At the r²SCAN+rVV10 level, KN2SO2F5 in P21/m shows a density of 2.70 g/cm³. At the r2SCAN level, LaPdSn2 in Cmcm shows a density of 7.90 g/cm³. At the r²SCAN+rVV10 level, Ba2RhN in I-42d shows a density of 5.49 g/cm³. At the r2SCAN level, Ba3CaP2N6 in P-3m1 (remark: elastically unstable) shows a density of 4.47 g/cm³. According to r2SCAN, tetragonal AuGa3La2Pt4 in P-4m2 has a density of 12.3 g/cm³. At the r2SCAN level, monoclinic As2BaO8Sc in C2/m shows a density of 4.10 g/cm³. According to r²SCAN+rVV10, orthorhombic Na4P2Se6 in Cmce has a density of 3.40 g/cm³. At the r2SCAN level, orthorhombic BaCu4Te3 in Cmcm shows a density of 6.79 g/cm³.